1. amorphous Al95Ta5 oxide: r2SCAN+rVV10 (remark: a learned potential made the glass) mean Born charge (Al) 2.80 e, mean Born charge (O) -1.87 e, mean Born charge (Ta) 5.00 e
2. amorphous Si50Al29Hf21 oxide: r2SCAN+rVV10 (remark: a learned potential made the glass) mean Born charge (Al) 2.82 e, mean Born charge (Hf) 4.43 e, mean Born charge (O) -1.82 e, mean Born charge (Si) 3.29 e